formula & space group & system & method & result \\
\hline
LiMg₆Zn₃Be₃ScS₁₄ & Pm & ion: Mn2+ & r2SCAN+U, scaled to measurement & photoluminescence (PL) emission energy of divalent manganese from r2SCAN with a Hubbard U correction 1.91 eV \\
K₂ZrSnTe₄ & Pbcm & - & r2SCAN+rVV10 & theoretical band gap 0.89 eV \\